At the harmonic transition-state theory on optB88-vdW//rev-vdW-DF2 level, the NH3 + O → NH2 + OH reaction with all species adsorbed on Rh(100) (remark: the same calculation in rev-vdW-DF2 missed its lab check on barriers; the barrier may be too low, as DFT didn't follow the whole path) shows a log10 of the forward rate constant in s⁻¹ (200 °C, per site at unit coverages) of 6.7, a log10 of the forward rate constant in s⁻¹ (300 °C, per site at unit coverages) of 7.4, a log10 of the forward rate constant in s⁻¹ (400 °C, per site at unit coverages) of 8.0 and a log10 of the backward rate constant in s⁻¹ (300 °C, per site at unit coverages) of 7.1.